We ran r²SCAN on Ga2Se3O12 (#148) and found that its crystal density is 4.08 g/cm3, its energy above the lowest-energy combination of other phases is -18 meV atom⁻¹ and its E_coh is 3.82 eV atom⁻¹. As measured, it has a density of 4.13 g/cm³ (rhombohedral, powder, X-ray density).
When AlCa6P5 (#193) is calculated with r²SCAN, the crystal density is 2.13 g/cm3 and the E_coh is 4.02 eV atom⁻¹.
When GaCo2B2 (#71) is calculated with r²SCAN, the crystal density is 7.27 g/cm3, the energy above the lowest-energy combination of other phases is 63 meV atom⁻¹, the E_coh is 5.11 eV atom⁻¹ and the density of states at the Fermi level is 0.25 per eV per atom.
When Bi6Zr9Te16 (P-1) is calculated with r²SCAN+rVV10, the crystal density is 6.83 g/cm3, the energy above the lowest-energy combination of other phases is 30 meV atom⁻¹, the E_coh is 4.35 eV atom⁻¹ and the density of states at the Fermi level is 0.30 per eV per atom.
When Ti6Au3N4 (#162) is calculated with r²SCAN, the crystal density is 9.48 g/cm3, the E_coh is 5.79 eV atom⁻¹ and the density of states at the Fermi level is 0.64 per eV per atom.
When Mg7Th2O11 (P4/nmm) is calculated with r²SCAN+U, the crystal density is 6.13 g/cm3 and the energy above the lowest-energy combination of other phases is 48 meV atom⁻¹.
We ran r²SCAN+rVV10 on GaZn8LiSe2S8 (#4) and found that its crystal density is 4.21 g/cm3, its energy above the lowest-energy combination of other phases is 14 meV atom⁻¹ and its E_coh is 3.38 eV atom⁻¹.
We ran r²SCAN on Rb12Zn17GeS24 (C2) and found that its crystal density is 3.77 g/cm3, its energy above the lowest-energy combination of other phases is 25 meV atom⁻¹ and its E_coh is 3.13 eV atom⁻¹.